Computed values

The (110) surface of rock-salt LiCl [Fm-3m] (7.2 Å film) was studied in DFT-PBE, where its ionization potential equals 6.87 eV.
Within r2SCAN+D4, a neutral O vacancy (site 5 of 10) in In4AsPO10 [P1] (32-atom cell, from the pure elements) is found to have a defect formation energy of 2.81 eV.
Within DFT (LDA), RbGaF4 (100) [I-4m2] (7.4 Å slab) is found to have an ionization potential of 8.97 eV.
CsBrF (110) [I4/mmm] (9.1 Å slab) was studied in SevenNet-0 (machine-learned potential), where its surface energy equals 0.08 J/m².
Mg2TiGeO6 [R3] was studied in DFT-PBEsol, where its volume equals 10.0 Å³ per atom.
ordered W0.2Mo0.8 (110) [I4/m] (4.9 Å slab) was studied in DFT (LDA), where its mean distance to the nearest neighbour equals 2.535 Å, its distance between the film's outermost nuclei equals 3.537 Å and its shortest distance between two atoms equals 2.521 Å.
YMn6SnGe5 [P-6m2] was studied in DFT-PBEsol (remark: doubtful: it includes the strain energy of another functional's geometry), where its energy of mixing from YMn6Sn6 and YMn6Ge6 in the P6/mmm structure equals 15.60 meV/atom.
Within DFT-PBE, YScAl2O6 [R32] is found to have a density of 4.691 g/cm³, a mean distance to the nearest neighbour of 1.949 Å, a lattice constant a of 5.237 Å, a lattice constant c of 12.69 Å, a mean distance from Y to its 3 nearest neighbours of 2.198 Å and a mean distance from Sc to its 3 nearest neighbours of 2.084 Å.
A (110) film of NaYAgIn (ca. 8 Å thick, outermost indium exchanged for thallium) was studied in DFT-PBE, where its density of states within about 0.2 eV of the Fermi level equals 0.819 states/eV per atom.
Within WC, a (0001) film of Pt2Ga3 (about 10 Å thick, with Al for the outermost Ga) is found to have a density of states within about 0.2 eV of the Fermi level of 0.186 states/eV per atom.
Within DFT-PBE, B2 AlNi (110) [Pm-3m] (22.5 Å slab) is found to have a mean distance to the nearest neighbour of 2.486 Å, a distance between the film's outermost nuclei of 20.62 Å and a shortest distance between two atoms of 2.418 Å.
Within HSE06@PBE, the (001) surface of Na4OBr2 [I4/mmm] (21.8 Å film) is found to have a calculated smallest direct gap of 3.762 eV.
MoSi3C4 [P3m1] was studied in RPBE, where its density of states within about 0.4 eV of the Fermi level equals 0.237 states/eV per atom.
Boron on the silicon site (B_Si) (site 4 of 11) in Ge3Si11 [Imm2] (doped with 4.55% boron) was studied in GFN1-xTB (tight binding), where its calculated widest gap near the Fermi level equals 0.247 eV and its calculated gap between filled and empty levels equals 0.000 eV.
NbVN2 (11-20) [P-6m2] (8.6 Å slab) was studied in DFT-PBEsol, where its work function equals 4.01 eV.
δ-AuSn (10-10) [P63/mmc] (7.5 Å slab) was studied in DFT-PBE (remark: doubtful), where its density of states within about 0.2 eV of the Fermi level equals 0.582 states/eV per atom.
MgNb2O5 [Cmcm] was studied in DFT-PBEsol, where its volume equals 12.3 Å³ per atom.
SnAu2Ag4In5 [Cm] was studied in DFT (r2SCAN), where its mean distance from Au to its 9 nearest neighbours equals 2.975 Å and its mean distance from Sn to its 9 nearest neighbours equals 3.038 Å.
Within r2SCAN+D3(BJ), bismuth on the niobium site (Bi_Nb) (next to 2 S and 4 Se) in NbSSe [Pm] (doped with 12.5% bismuth) is found to have a density of states within about 0.4 eV of the Fermi level of 0.423 states/eV per atom.
InGaSe2 [P63mc] was studied in DFT (LDA), where its energy of formation equals -0.50 eV per atom.
Within optB86b-vdW, PbF2 (001) [P41212] (6.0 Å slab) (remark: doubtful: it includes the strain energy of another functional's geometry) is found to have a surface energy of 0.47 J/m².
YSc2InN4 [I-4m2] was studied in CHGNet 0.3.0+D3(BJ) (machine-learned potential), where its volume equals 12.4 Å³ per atom.
Hf2CN (10-10) [R-3m] (5.5 Å slab) was studied in DFT (LDA), where its surface energy equals 3.96 J/m².
Within AM05, a (11-20) film of NiAs (thickness ≈ 7 Å) is found to have a work function of 4.79 eV.
Within SevenNet-l3i5+D3(BJ) (machine-learned potential), a neutral Se interstitial in SiSe2 [Ibam] (48-atom cell, Si-rich) is found to have a defect formation energy of 1.35 eV.
A neutral tin antisite on the selenium site (Sn_Se) in NaCl-type SnSe (supercell of 32 atoms) was studied in hybrid DFT (HSE06) (remark: doubtful), where its net spin moment of the cell equals 0.142 μB and its largest spin moment on one atom equals 0.010 μB.
Within r2SCAN+D3(BJ), WMoS3Se [Cm] (remark: doubtful) is found to have a mean electron mass of 0.69 electron masses.
wurtzite ZnS [P63mc] was studied in DFT-PBEsol, where its lattice constant a equals 3.783 Å, its lattice constant c equals 6.212 Å, its density equals 4.203 g/cm³, its mean distance to the nearest neighbour equals 2.320 Å and its shortest distance between two atoms equals 2.320 Å. In experiments on it, a = 3.82, c = 6.25 Å (wurtzite) and the density is 4.09 g/cm³ (wurtzite 2H, X-ray density).
Within BLYP, a neutral vanadium antisite on the tantalum site (14-fold site) in Ta3V [P2/m] (in-plane biaxial strain of -0.8%, (001) orientation (pseudocubic {211}), 32-atom simulation cell, Ta-rich growth conditions) (remark: doubtful: it includes the strain energy of another functional's geometry) is found to have a defect formation energy of -0.75 eV.
MoSSe [P-3m1] was studied in DFT (LDA) (remark: doubtful: it includes the strain energy of another functional's geometry), where its energy of formation equals -0.91 eV per atom.
Within hybrid DFT (HSE06), K4ZnP2 (11-20) [R-3m] (8.5 Å slab) is found to have an ionization potential of 3.04 eV.
Within PET-OMat-S (machine-learned potential), the (010) surface of In2AsSb [Cm] (8.5 Å film) is found to have a surface energy of 0.25 J/m².